compound, symmetry, method, isotropic aggregate VS [km/s], Debye characteristic temperature from elastic data [K]
ScPO4, P21/c, PBEsol, 5.556, 875.2
CdPb5Se6, C2/m, PBEsol, 1.770, 195.2
BaSrBeAs2, Cm, PET-MAD-S 1.6 (machine-learned potential), 2.396, 258.0
Cs3KLi4O4, P1, PBEsol, 1.184, 136.8